Computed values

optB88-vdW//rev-vdW-DF2 run on cyclo[C(C(C)(CH))CCC(CH3)(O)CHCH] adsorbate on the (10-11) surface of ruthenium (remark: the same calculation in rev-vdW-DF2 missed its lab check) finished: ΔE_f (vs. CH4(g), H2O(g), H2(g)) = 9.74 eV
rev-vdW-DF2 run on adsorbed cyclo-CH(O)CH2CH2CHCHCH2CH2CH on the (211) surface of rhodium (remark: this method missed its lab check) finished: ΔE_f (vs. H2O(g), CH4(g), H2(g)) = 6.30 eV
RPBE//rev-vdW-DF2 run on CH3N adsorbed on the Mo(321) surface (remark: the same calculation in rev-vdW-DF2 missed its lab check) finished: ΔE_f (vs. CH4(g), NH3(g), H2(g)) = 0.20 eV
RPBE//rev-vdW-DF2 run on adsorbed SiH2N(C(CH3)(NCH(CH3)2))(CH(CH3)2) on CoSi2(110) (Co/Si termination) (remark: the same calculation in rev-vdW-DF2 missed its lab check) finished: energy of formation from CH4(g), NH3(g), SiH4(g) and H2(g) = 8.45 eV
HSE run on interstitial H in amorphous InGaZnO4 (cooled at 3 K/ps), mean over 3 sites with 1 In + 1 Zn around the hydroxyl's O, Fermi level at the conduction band minimum, against ½H2 (remark: a learned potential made the glass; not checked against measurements) finished: defect formation energy E^f[X^q] for q = +1 = -0.82 eV
r2SCAN+rVV10//rev-vdW-DF2 run on adsorbed HfNCl2 on Hf/N-terminated HfN(100) (remark: the same calculation in rev-vdW-DF2 missed its lab check; the program warned about an electronic state) finished: formation energy (reference phases: Hf(s), HCl(g), NH3(g), H2(g)) = -6.00 eV
HISS run on oxygen interstitial (O_i) in amorphous In-Ga oxide with In:Ga = 1:1, at a site where it rests at charge 0 as a peroxide ion, with O bonded to Ga at 1.92 Å, Ga at 2.08 Å, In at 2.56 Å, and O bonded to Ga at 2.07 Å, In at 2.12 Å, Fermi level at the conduction band minimum, against ½O2 (remark: a learned potential made the glass; not checked against measurements, and a related check on crystals missed; one site in one model) finished: defect formation energy E^f[X^q] for q = 0 = 1.13 eV, defect formation energy E^f[X^q] for q = -2 = -1.07 eV
RPBE//rev-vdW-DF2 run on CH3C(O)O adsorbed on the Ir(211) surface (remark: the same calculation in rev-vdW-DF2 missed its lab check) finished: ΔE_f (vs. CH4(g), H2O(g), H2(g)) = 1.66 eV
DD-PBE0 run on interstitial F in amorphous In-Ga-Zn oxide (In:Ga:Zn = 1:1:2), at a site where it rests at charge -1 as a fluoride ion, with F bonded to Ga at 2.05 Å, In at 2.15 Å, Fermi level at the conduction band minimum, against ½F2 (remark: a learned potential made the glass; not checked against measurements; one site in one model) finished: defect formation energy E^f[X^q] for q = -1 = -3.20 eV
optB88-vdW//rev-vdW-DF2 run on Al(N(CH3)2) adsorbed on Al/Sc-terminated Al3Sc(111) (remark: the same calculation in rev-vdW-DF2 missed its lab check) finished: formation energy (reference phases: Al(s), CH4(g), NH3(g), H2(g)) = 0.99 eV
HISS run on extra H atom at an interstitial site near the amorphous Al2O3/amorphous InGaZnO4 interface, 5.2 Å into the amorphous Al2O3 from interface 2, bonded to 1 O at charge +1, bonded to 3 Al at charge -1, Fermi level at the VBM of amorphous InGaZnO4, against H2 molecules (remark: one site in one model; its depth differs with its charge; not checked against measurements) finished: E^f (q = -1) = 5.25 eV
optB88-vdW//rev-vdW-DF2 run on SiHF2 on CsCl-type RuSi(110) terminated by both Ru and Si (remark: the same calculation in rev-vdW-DF2 missed its lab check) finished: ΔE_f (vs. HF(g), SiH4(g), H2(g)) = -3.82 eV
HISS run on oxygen interstitial (O_i) in amorphous In-Zn oxide with In:Zn = 1:3, at a site where it rests at charge 0 as a peroxide ion, with O bonded to Zn at 2.07 Å, In at 2.28 Å, In at 2.41 Å, and O bonded to Zn at 2.05 Å, Zn at 2.10 Å, In at 2.22 Å, Fermi level at the conduction band minimum, against ½O2 (remark: a learned potential made the glass; not checked against measurements, and a related check on crystals missed; one site in one model) finished: defect formation energy E^f[X^q] for q = -2 = -1.71 eV
rev-vdW-DF2 run on Zr(CH2)(CH3)Cp2 adsorbed on Si-terminated ZrSi2(021) (axes c < a < b) (remark: this method missed its lab check) finished: formation energy, ΔE_form, using solid Zr, CH4 gas and H2 gas as references = 9.31 eV
HSE06 (relaxed in HSE06) run on one absorbed water molecule (undissociated or split into a hydroxyl pair) in an amorphous oxide with cation ratio In:Ga:Zn = 3:2:1, mean over sites beside voids, Fermi level at the conduction band minimum, against water vapour (remark: a learned potential made the glass; not checked against measurements, and a related check on crystals missed; without dispersion) finished: formation energy (charge 0, as two hydroxyls) = -0.83 eV, formation energy (charge 0, as a whole molecule) = -0.26 eV
RPBE//rev-vdW-DF2 run on CHOH adsorbed on Si-terminated C54-TiSi2(111) (remark: the same calculation in rev-vdW-DF2 missed its lab check) finished: ΔE_f (vs. CH4(g), H2O(g), H2(g)) = 2.57 eV
HSE run on V_O defect in amorphous In-Ga oxide, In/Ga = 3/1, mean over 7 sites with 3 In + 1 Ga around the O site, Fermi level at the conduction band minimum, against ½O2 (remark: a learned potential made the glass; not checked against measurements) finished: defect formation energy E^f[X^q] for q = +2 = 2.63 eV
RPBE//rev-vdW-DF2 run on W(CH3NCH2) adsorbed on the W(110) surface (remark: the same calculation in rev-vdW-DF2 missed its lab check) finished: formation energy (reference phases: W(s), CH4(g), NH3(g), H2(g)) = 3.11 eV